Calculated properties

r2SCAN gives CuAl2 [No. 140] (C16 crystal, shear plane (110), shear direction [001], cell otherwise free to relax) (remark: not checked against measurements; approximate; only a few wavevectors were tested) a true stress at the onset of the first instability (soft phonon mode) of 7.74 GPa and an engineering shear strain γ at first instability of 23.2 %. optB88-vdW//rev-vdW-DF2 predicts that the decomposition of surface-bound Si2Cl6 to surface-bound SiCl2SiCl3 and Cl on Si-terminated PtSi(011) (b < a < c) bearing an Si precoverage of 15.8 per nm² (1.58 nm² surface supercell) (remark: the same calculation in rev-vdW-DF2 missed its lab check on clean surfaces' barriers; the search may have missed a lower arrangement of the layer; DFT didn't follow the whole path) has an activation energy from the adsorbed reactant of 0.49 eV and an apparent activation barrier, referenced to the gas-phase reactant of -0.26 eV. PBE0-D3(BJ) on r2SCAN+rVV10 geometries predicts that the reaction Al-O + HBr → Al-Br + H-O of one molecule with one Al-O bond in amorphous phase of Al2SiO5 (one representative bond, d(Al–O) = 1.81 Å, forming ∠Al–O–Al = 110° and 115°, attacked Al bound to 4 O, leaving O to 3 Al) (remark: the same calculation in r2SCAN+rVV10 missed its lab check on reaction energies; a learned potential made the glass; other bonds change too; the search is unsure in glasses with a metal; the attacked bond doesn't fully break; the search may have missed a lower form) has an energy change on reaction, starting from the free gas and the gas-free glass (negative when favoured) of 0.77 eV. harmonic transition-state theory on rev-vdW-DF2 gives the reaction Cu(P(CH3)3)(Cp)* → Cu(Cp)* + P(CH3)3* on Cu(111) (remark: this method missed its lab check on barriers) a log10 of the rate constant of the forward reaction in s⁻¹ at 200 °C of 7.3, a log10 of the rate constant of the forward reaction in s⁻¹ at 300 °C of 8.1, a log10 of the rate constant of the forward reaction in s⁻¹ at 400 °C of 8.7, a log10(k_rev/s⁻¹) at 300 °C, per site at unit coverages of 6.3 and a log10 of the reactive sticking coefficient at 300 °C of 0.0. rev-vdW-DF2 gives an adlayer of NiCp on Al-terminated Ni2Al3(10-11) (1.93 nm² cell) (remark: not checked against measurements) a mean energy of formation per adsorbate from Ni(s), CH4(g) and H2(g) at 3.6 per nm² of 4.08 eV and a mean energy of formation per adsorbate from Ni(s), CH4(g) and H2(g) at 4.7 per nm² of 4.70 eV. r2SCAN with HSE06 band edges predicts that interstitial Pt in PbZrO3 [Pbam] (remark: a lower state may be missing; a further charge may be stable) has a highest stable charge state of 4 e and a lower end of the stable charge-state range of -4 e. RPBE//r2SCAN+rVV10 predicts that the reaction 1/2 I2(g) → I(surface) on Rh(100) surface carrying 7.0 adsorbed iodine atoms per nm², with no termination before adsorption (surface unit cell of 1.15 nm²) (remark: r2SCAN+rVV10 missed its lab check; r2SCAN+rVV10's magnetism here may be an artefact) has an average reaction energy from zero to this coverage of -1.34 eV and an average reaction energy from 3.5 per nm² to this coverage of -0.72 eV. ωB97X-D3(BJ) predicts that gaseous V(vinyl)4⁺ (triplet, rearranged, cation of: tetravinylvanadium) has a shortest V–C distance of 1.952 Å. rev-vdW-DF2 predicts that Hf(NH3)Br4(a) → Hf(NH2)Br4(a) + H(a) on HfN(100)-Hf/N (remark: a much lower path may exist) has a TS N···H distance (bond cleavage) of 1.38 Å, an absolute value of the transition-state imaginary frequency, frozen slab of 1464 cm-1, a net Bader charge of the adsorbate at the transition state of -0.77 e and a ΔE_ZPE‡ for the forward reaction of -0.16 eV. HSE06 predicts that fluorine interstitial defect in amorphous In-Ga-Zn oxide of metal composition In:Ga:Zn = 1:4:1 (mean over 4 sites with 1 In + 1 Ga around the defect's anion, Fermi level at the conduction band minimum, against ½F2) (remark: a learned potential made the glass; not checked against measurements) has an E^f (q = -1) of -3.62 eV. G0W0@ωB97X-D3(BJ)//ωB97X-D3(BJ) gives gaseous Co(CO)2(NO)(OH2) (name: aquadicarbonyl(nitrosyl)cobalt) (remark: not checked against measurements; spin-contaminated) a binding energy of occupied level 7 counted down from the HOMO, degenerate levels counted once of 9.4 eV, a binding energy of occupied level 8 counted down from the HOMO, degenerate levels counted once of 9.6 eV, a binding energy of occupied level 9 counted down from the HOMO, degenerate levels counted once of 14.2 eV, a binding energy of occupied level 10 counted down from the HOMO, degenerate levels counted once of 14.2 eV, a binding energy of occupied level 11 counted down from the HOMO, degenerate levels counted once of 14.7 eV and a binding energy of occupied level 12 counted down from the HOMO, degenerate levels counted once of 14.9 eV. r2SCAN gives Au on B's site at the As core of the 90° Shockley partial in BAs [F-43m] (Burgers vector 1/6⟨112⟩, line along ⟨110⟩, glide plane (111), core structure: glide set, with the double-period reconstruction, one defect per 13.5 Å of line) (remark: this method missed its lab check in Si; the core shifts or is rebuilt, so it depends on the defects' spacing; includes the potential of a charged line, which depends on the cell) a dislocation binding energy of the defect with charge -2, positive if attractive of 4.03 eV. r2SCAN gives a Zn atom (with a share of the trapped electrons; neighbours O at 2.00, 2.11 and 2.12 Å; nearest metal Zn at 2.53 Å; 1.54 Å from the defect) at an O vacancy with one H 3.5 Å away (charge -1; as H on metal; the missing O was bonded to 3 In and 1 Zn; the metals nearest to the vacant site are Zn at 1.5 Å, Zn at 1.7 Å, Zn at 1.8 Å, Zn at 2.4 Å and Zn at 3.2 Å) in amorphous InGaZnO4 (remark: a learned potential made the glass; metals trap two of the electrons, and in HSE06 such forms are almost never as stable as charge +1; includes a lasting rearrangement of the glass) a change in atomic-sphere s occupancy Δns (same atom, with the defect minus without) of 0.06. PBEsol predicts that the band of the Ge-H stretch of GeH bonded to Cl and two Si (one mode per cell) at the reacting site before the step Cl* + H* → HCl(g) (with one atom from each of two neighbouring top atoms that aren't dimerised (GeH-Cl and GeH-H); each site atom also has an outer H) on otherwise H-covered Si(001)-2×1 (2.4 nm² cell) (remark: not checked against measurements) has an IR intensity per cell with the field normal to the surface of 0.2 km/mol. B2GP-PLYP-D3(BJ)//ωB97X-D3(BJ) gives the gas-phase dissociative ionization e⁻ + Hf(OMe)4(NMe3) → Hf(OMe)4⁺ + NMe3 + 2 e⁻ (remark: not checked against measurements) a 0 K thermochemical limit for the reaction of 10.02 eV. DD-RSH-CAM + a hydrogenic model with r2SCAN's band mass predicts that the point defect K_{i} in CdTe (remark: a lower state may be missing; spin-orbit coupling matters here, and is left out; this method missed its lab check) has a (0/+) level relative to the valence band maximum of 1.95 eV and a (0/+) level's depth below the conduction band minimum of 0.01 eV. r2SCAN+rVV10 predicts that interstitial Ti in 1T-HfS2 [P-3m1] (remark: a lower state may be missing; the spin is unsure) has an unpaired-spin count for q = +3 of 1, an unpaired-spin count for q = +2 of 2, an unpaired-spin count for q = +1 of 1, a Ti local moment for q = +3 (PAW sphere) of 0.68 μB, a Ti local moment for q = +2 (PAW sphere) of 1.20 μB and a Ti local moment for q = +1 (PAW sphere) of 0.82 μB. ωB97M-V/SMD//B3LYP-D4 gives the first transition state in the aqueous cleavage of the Si-O bond of Si(C6H5)(OH)2-OSiH3 (a cluster model of a low-k film or a silane's monolayer) by HF with H3O⁺ (3 further explicit waters, etchant at 1 mol/L, its parts already together, associative path; at this point: Si-F forms and 2 H transfers) a Wiberg bond index of the Si–O bond to the leaving group of 0.74, a central Si atomic charge (IAO) of 1.81 e, an IAO atomic charge on the departing O atom of -1.00 e and a Wiberg index of the developing Si···F bond of 0.23. LAK on r2SCAN geometries predicts that an O atom (of a hydroxyl; neighbours In at 2.14 Å (which has 5 O), In at 2.18 Å (6 O), In at 2.59 Å (6 O); H at 1.003 Å; 1.0 Å from the defect) at interstitial H (charge -1; as a hydroxyl; nearest metals In at 2.6 Å, In at 2.6 Å, In at 2.6 Å, Ga at 2.7 Å and Zn at 2.9 Å) in a-In–Ga–Zn–O with cation ratio In:Ga:Zn = 5:1:6 (remark: such values missed their lab check; a learned potential made the glass; it may ionize in a larger cell; metals trap two of the electrons, and in HSE06 such forms are almost never as stable as charge +1; includes a lasting rearrangement of the glass; the sign means little, as η is near 1) has a ¹⁷O NMR quadrupolar coupling parameter C_Q of -4.05 MHz and an electric field gradient asymmetry parameter of 0.75. G0W0@ωB97X-D3(BJ)//ωB97X-D3(BJ) predicts that gaseous HfCp2(OMe)2 (name: bis(cyclopentadienyl)dimethoxohafnium) (remark: not checked against measurements) has a binding energy of occupied level 13 counted down from the HOMO, degenerate levels counted once of 14.9 eV, a binding energy of occupied level 14 counted down from the HOMO, degenerate levels counted once of 17.5 eV, a binding energy of occupied level 15 counted down from the HOMO, degenerate levels counted once of 18.0 eV, a binding energy of occupied level 16 counted down from the HOMO, degenerate levels counted once of 21.2 eV, a binding energy of occupied level 17 counted down from the HOMO, degenerate levels counted once of 22.5 eV and a binding energy of occupied level 18 counted down from the HOMO, degenerate levels counted once of 27.0 eV. HSE06 predicts that an O vacancy with added NH near the interface of SiO2 on the polar faces of 4H-SiC (model 3) (0.8 Å into the amorphous SiO2 from interface 1, the Si face, (0001), of 4H-SiC against SiO2) (remark: one site in one model; the passivant doesn't stay bonded at the defect; its rebonding leaves an atom further out short of a bond; this method missed its lab check) has an isotropic N-14 hyperfine coupling constant of the atom with the largest spin density, charge state +1 of 22.6 MHz. r2SCAN gives an O atom (bonded to 2 Ga and 1 Zn; 3.70 Å from the defect) at an O vacancy with one H 3.1 Å away (charge -1; as H on metal; the missing O was bonded to 1 In, 1 Ga and 2 Zn; the metals nearest to the vacant site are In at 1.7 Å, In at 2.1 Å, Zn at 2.2 Å, Ga at 2.7 Å and Zn at 3.2 Å) in amorphous In-Ga-Zn oxide (In:Ga:Zn = 1:1:2) (remark: not checked against measurements; a learned potential made the glass; metals trap two of the electrons, and in HSE06 such forms are almost never as stable as charge +1; includes a lasting rearrangement of the glass; without the cell's charged background, about 0.2 eV higher per unit of positive charge; with the core hole its sign may differ) an initial-state oxygen 1s core-electron binding energy minus its mean value in the film without defects of 0.06 eV and an initial-state chemical shift of the O 1s XPS binding energy from the same atom's defect-free value of 0.03 eV. HSE06 on r2SCAN geometries gives an In atom (neighbours O at 2.13, 2.15, 2.16, 2.19, 2.20 and 2.26 Å; nearest metal Zn at 2.90 Å; 5.13 Å from the defect) at an O vacancy with one H 3.8 Å away (charge 0; as H on metal; the missing O was bonded to 1 In and 2 Ga; the metals nearest to the vacant site are In at 1.5 Å, Ga at 1.8 Å, Zn at 2.3 Å, Ga at 2.8 Å and Zn at 3.7 Å) in a-In–Ga–Zn–O with cation ratio In:Ga:Zn = 1:2:1 (remark: not checked against measurements; a learned potential made the glass; this method's Ga and In couplings were 30 to 70% too small in two measured radicals; the isotropic part lacks core polarization; this form is never the stable one in HSE06) an a_iso(¹¹⁵In) of 38.3 MHz, a principal hyperfine parameter Aii of ¹¹⁵In (smallest in magnitude) of 35.9 MHz, a principal ¹¹⁵In hyperfine coupling constant of intermediate magnitude of 35.9 MHz and an A_max(¹¹⁵In) (hyperfine principal value of largest magnitude) of 43.1 MHz. DD-r2SCAN predicts that the point defect Ni_{Y} in cubic Y2O3 [No. 206] (yttrium site having 6 oxygen neighbours, mean distance 2.28 Å, excess of spin-up over spin-down worth 1 μB at charge +2 and 0 μB at charge +1, charge +2 relaxed to a metastable form) (remark: the same atoms are lower as another defect; such values missed their lab check) has a vertical emission energy for radiative electron capture at charge state +2 of 4.73 eV and an E_opt (vertical), electron photoionization to the conduction band from charge +1 of 6.60 eV. RPBE//rev-vdW-DF2 predicts that the dissociation step SiI3N(CH3)2(a) → N(CH3)2(a) + SiI3(a) on the Si-terminated (10-11) slab of hexagonal MoSi2 (remark: the reactant is unbound in this method, so this means little) has an activation energy from the adsorbed reactant of 1.58 eV. r2SCAN on HSE06 geometries gives the point defect Cd_{Sn} in rutile SnO2 (charge 0, spin 1, about D2h symmetry, nucleus: Sn with 6 O at 2.04 to 2.07 Å, 2.04 Å from the atom with the most spin, mean of 2 alike) (remark: the isotropic part lacks core polarization) an isotropic ¹¹⁹Sn hyperfine coupling constant A_iso of 142 MHz and an A_dip(¹¹⁹Sn) (A∥ = A_iso + 2A_dip) of 0.66 MHz. transition-state theory on ωB97M-V//r2SCAN+rVV10 gives the reaction SiH3(g) + H* → SiH4(g) (abstraction by a radical) at a surface C atom on H-covered diamond(001)-2×1 (1.01 nm² cell) (remark: r2SCAN+rVV10 missed its lab check on barriers) a log₁₀ of the rate of crossing the barrier from the gas, per free site, in s⁻¹, at p = 1 Torr and T = 700 °C of 0.8, a log₁₀ of the rate of crossing the barrier from the gas, per free site, in s⁻¹, at p = 1 Torr and T = 900 °C of 1.5 and a log₁₀ of the rate of crossing the barrier from the gas, per free site, in s⁻¹, at p = 1 Torr and T = 1100 °C of 2.0. r2SCAN molecular dynamics predicts that one impact of a neutral 5 eV F atom on amorphous SiO2 with 1.4 free OH groups per nm² (incident along the normal, aimed at a point 0.1 Å from the highest Si atom, on a line that passes 1.28 Å from O at the top and 1.96 Å from H 0.1 Å above the top, slab at 0 K) (remark: the total energy wasn't well conserved; one trajectory, not a mean; a learned potential made the glass) has a peak recoil kinetic energy of any single O atom in the slab of 1.66 eV, a peak recoil kinetic energy of any single Si atom in the slab of 0.74 eV and a peak recoil kinetic energy of any single H atom in the slab of 0.26 eV. r2SCAN gives the point defect H_{i} in RuAl [No. 221] (CsCl-type structure, 108-site supercell) a Bader charge on H of -0.52 e, a minimum H-Ru distance of 1.67 Å, a CN(H) of 4, an Ω_rel of 3.1 Å^3, a minimum elastic dipole eigenvalue P_min of 3.9 eV and an intermediate eigenvalue of the elastic dipole tensor of 4.2 eV. PBEsol on HSE06 geometries gives the (Fe_{Ga}–In_{Ga}) defect complex in monoclinic Ga2O3 (charge +1, spin 2, on the Ga site with 6 O at a mean 2.00 Å and the Ga site with 6 O at a mean 2.00 Å, about C1 symmetry, nucleus: Fe with 6 O at 1.82 to 2.10 Å, part of the defect and with the most spin) (remark: the ground state is unsure) a spin-up minus spin-down electron count in the atom's Voronoi cell of 3.201 electrons. HSE06 predicts that the (Li_{Al}–Li_{Al}) defect complex in AlN (charge -1, spin 1/2, about C1 symmetry, nucleus: N with 4 Al at 1.89 to 1.90 Å, 2.83 Å from the atom with the most spin) (remark: the ground state is unsure) has a ¹⁴N HFC principal value Aii (lowest in magnitude) of 4.00 MHz, a nitrogen-14 hyperfine interaction tensor eigenvalue with the middle absolute value of 4.02 MHz, a ¹⁴N HFC tensor principal value of greatest magnitude of 8.41 MHz and a core-polarization correction to the ¹⁴N Fermi-contact hyperfine coupling of -1.26 MHz. HSE06 predicts that (Mg, Mo)-codoped w-GaN with Mg on 37.5% and Mo on 12.5% of cation sites (fully relaxed, single Ga24Mg18Mo6N48 SQS, single domain) (remark: the same calculation in r2SCAN+rVV10 missed its lab check) has a piezoelectric modulus d33 of 8.8 pm/V, a piezoelectric modulus d31 of -2.8 pm/V, a piezoelectric modulus d15 of -2.9 pm/V and an effective thin-film piezoelectric constant d33,f, clamped in plane, along c of 6.40 pm/V.